Calculated properties

formula  space group  case  functional  distance between the Zr-N neighbours that the load stretches most (at 12.5% tensile strain) [Å]  distance between the Zr-N neighbours that the load stretches most (at 15% tensile strain) [Å]  distance between the Zr-N neighbours that the load stretches most (at 17.5% tensile strain) [Å]  distance between the Zr-N neighbours that the load stretches most (at 20% tensile strain) [Å]
zirconium mononitride  Fm-3m  stretched along [111] with all other stress components relaxed to a constant 8 GPa hydrostatic pressure, stress and strain in excess of their hydrostatic values  r²SCAN  2.325  2.340  2.357  2.374